Simulation summary

At the HSE06 level, the Au_Si-N_Si associate in diamond cubic Si (charge -1, spin 1/2, about Cs symmetry, nucleus: Si with 4 Si at 2.36 Å, 5.87 Å from the atom with the most spin, mean of 2 alike) (remark: the isotropic part lacks core polarization) shows an eigenvalue of A(²⁹Si) closest to zero of -9.37 MHz, an intermediate-magnitude principal value of the ²⁹Si hyperfine tensor of -9.64 MHz and a largest-magnitude principal value of the ²⁹Si hyperfine tensor of -15.1 MHz.
According to HSE06, O on C's site next to a vacancy of C in 4H-SiC [P63mc] (4H polytype, charge -1, spin 1/2, on the hexagonal site of C and the quasi-cubic site of C, about Cs symmetry, nucleus: Si with 3 C at 1.90 to 1.97 Å and 1 Si at 2.42 Å, 2.42 Å from the atom with the most spin, mean of 2 alike) (remark: the isotropic part lacks core polarization) has an eigenvalue of A(²⁹Si) closest to zero of -80.6 MHz, an intermediate-magnitude principal value of the ²⁹Si hyperfine tensor of -86.0 MHz and a largest-magnitude principal value of the ²⁹Si hyperfine tensor of -114 MHz.
According to HSE06, the B_Si-Mg_Si associate in α-quartz O2Si [P3221] (charge -2, spin 1/2, about C1 symmetry, nucleus: Si with 4 O at 1.59 to 1.62 Å, 3.48 Å from the atom with the most spin) (remark: the isotropic part lacks core polarization) has an eigenvalue of A(²⁹Si) closest to zero of 0.69 MHz, an intermediate-magnitude principal value of the ²⁹Si hyperfine tensor of 1.79 MHz and a largest-magnitude principal value of the ²⁹Si hyperfine tensor of 2.28 MHz.
According to HSE06, the P_Si-P_Si associate in beta-N4Si3 [P63/m] (charge -1, spin 1/2, about C1 symmetry, nucleus: Si with 4 N at 1.73 to 1.75 Å, 2.88 Å from the atom with the most spin) (remark: this charge is never the stable one; the isotropic part lacks core polarization) has an eigenvalue of A(²⁹Si) closest to zero of -27.2 MHz, an intermediate-magnitude principal value of the ²⁹Si hyperfine tensor of -27.8 MHz and a largest-magnitude principal value of the ²⁹Si hyperfine tensor of -33.9 MHz.
According to HSE06, interstitial H next to interstitial H in Si2N2O [Cmc21] (charge +1, spin 1/2, about C1 symmetry, nucleus: Si with 1 O at 1.61 Å and 3 N at 1.70 to 1.82 Å, 3.35 Å from the atom with the most spin) (remark: this charge is never the stable one; the isotropic part lacks core polarization) has an eigenvalue of A(²⁹Si) closest to zero of 1.33 MHz, an intermediate-magnitude principal value of the ²⁹Si hyperfine tensor of 2.35 MHz and a largest-magnitude principal value of the ²⁹Si hyperfine tensor of 2.49 MHz.